BaFe2F7 (P-1) by r²SCAN+U => B/G ratio 2.27, longitudinal sound velocity vL 4.52 km/s, vt 2.38 km/s, average speed of sound 2.66 km/s, TD 333 K, minimum lattice contribution to the thermal conductivity 0.91 W/m-K
Ti3Nb (Pmmn) by DFT-r2SCAN => net spin moment 0.00 μ_B/atom
Gd3Cu3Sb4 (I-43d) by r²SCAN shifted to the HSE06 gap => coefficient of direct absorption for 589 nm light 57 per μm, maximum theoretical PV efficiency for a 0.5-micrometer-thick absorber (direct absorption only) 10.5 %
KMnScF6 (P-31c) by r²SCAN+U => net spin moment 0.56 μ_B/atom
LiGaO2 (Pna21) by DFT-r2SCAN => energy offset between the first and second valence bands 0.01 eV
La2Ni4SnAs3 (P-4m2), 119Sn Mössbauer spectrum by DFT-r2SCAN => Sn IS vs. CaSnO3 or SnO2 1.95 mm/s, QS(Sn) 1.86 mm/s, principal EFG component Vzz at the Sn site -22.4 ×10²¹ V/m², tin electric field gradient (EFG) asymmetry parameter 0.00
CoIr8 (I4/mmm) by DFT-r2SCAN => principal EFG component Vzz at the Co site -0.52 ×10²¹ V/m², cobalt electric field gradient (EFG) asymmetry parameter 0.00, magnitude of the Co quadrupole coupling constant 5.30 MHz, highest zero-field quadrupole resonance frequency of the Co nuclei 1.14 MHz
Pt3RhSe8 (R-3m) by r²SCAN+rVV10 => bulk resistivity times mean free path along the axis where the product is largest 75.9 ×10⁻¹⁶ Ω m²
Mg5AlSn4 (P4/mmm) by DFT-r2SCAN => Mg–Al nearest-neighbor distance 3.00 Å, Mg–Sn nearest-neighbor distance 3.16 Å
Rb2YNpO6 (Fm-3m) by r²SCAN shifted to the HSE06 gap with spin–orbit coupling => long-wavelength refractive index 2.03, ε_inf 4.13, refractive index at 589 nm 2.11, direct absorption onset at α = 1 μm⁻¹ 2.79 eV, calculated blueshift of the absorption onset from the bandgap 0.06 eV, direct absorption onset at α = 10 μm⁻¹ 3.99 eV
Ca4Mg2Ag5 (Ibam) by DFT-r2SCAN => E_form -0.23 eV/atom
SrZrO3 (R-3) by DFT-r2SCAN => Zr–O nearest-neighbor distance 2.06 Å, Sr–O nearest-neighbor distance 2.46 Å